First-principles data

Calculations on Hg$_{Zn}$ (site 2 of 3) in Mg$_{3}$Cd$_{2}$Zn$_{3}$Se$_{8}$ (magnesium cadmium zinc selenide) [Pm] (substituted fraction x = 1/6) with DFT-HSE06 (remark: doubtful: it includes the strain energy of another functional's geometry) yield a substitution energy E$_{sub}$ of 1.0 eV.
Calculations on BrHIY [P6$_{3}$mc] with rVV10 yield a bulk elastic modulus of 30 GPa.
Calculations on BaLaSi2 [Cmcm] with DFT-r2SCAN yield a volume per atom of 29 Å³/atom.
With r²SCAN+rVV10, we obtain for Sn$_{Tl}$ (6-fold site) in Cl$_{9}$Nb$_{2}$S$_{4}$Tl$_{5}$ [Immm] (substituted fraction x = 1/10) a substitution energy E$_{sub}$ of 1.6 eV.
With HISS, we obtain for Sr3NbAl2O9 [P-3m1] a DOS within ~0.4 eV of E$_{F}$ of 0.288 states/eV per atom.
Calculations on P$_{O}$ (site 1 of 2) in MgY$_{2}$HfO$_{6}$ (magnesium yttrium hafnium oxide) [R3] (substituted fraction x = 1/24) with DFT-PBEsol yield a M$_{tot}$ per cell of 1 μ_B and a largest local spin magnetic moment μ$_{spin}$ of 0.361 μ_B.
With DFT-r2SCAN, we obtain for the (10-11) surface of Sc2Se [P63/mmc] (8.9 Å film) a surface energy σ of 1.0 J m⁻².
Calculations on the (100) surface of intermetallic Au$_{2}$Zn$_{2}$Al [Cmc2$_{1}$] (thickness t = 8.7 Å) with DFT-r2SCAN (remark: doubtful) yield a DOS within ~0.2 eV of E$_{F}$ of 0.332 states/eV per atom.
With optB88-vdW, we obtain for Cu$_{2}$AgSn$_{3}$Sb$_{3}$ (copper silver tin antimonide) [R3] a volume per atom of 25 Å³/atom.
Calculations on Te$_{i}^{0}$ in S$_{6}$Sn$_{3}$Te$_{2}$Ti [P3m1] (36-site supercell) with r²SCAN+D3(BJ) (remark: doubtful: the cells may differ in a second way, such as a distortion that only some of them made, so their differences needn't come from the stated change) yield a largest host-atom relaxation distance of 1.283 angstrom.
Calculations on intermetallic Ir$_{3}$Cu$_{2}$ [R$\bar{3}$m] with DFT-PBEsol yield a lowest zone-centre optic mode frequency (negative when imaginary) of 49.96 cm-1.
Calculations on Ta$_{Nb}$ (8-fold site) in Nb$_{6}$Si$_{5}$ (niobium silicide) [C2/c] (substituted fraction x = 1/24) with vdW-DF-C09 yield a DOS within ~0.4 eV of E$_{F}$ of 0.538 states/eV per atom.